DFT results

Formula, System, Functional, Shortest bond length from Fe to the ligand's phosphoryl O [Å], Longest bond length from Fe to the ligand's phosphoryl O [Å], r_min(Fe–O_water) [angstrom], d_max(Fe–OH2) [angstrom]
[Fe(C2H4O7P2)(H2O)4]2- in aqueous media, "octahedral, quintet, ligand bound by 2 phosphoryl O, protonated at alcohol O; ligand, in any protonation state: 1-hydroxyethane-1,1-diphosphonate", B3LYP-D4/C-PCM with no outer waters, 2.012, 2.122, 2.202, 2.257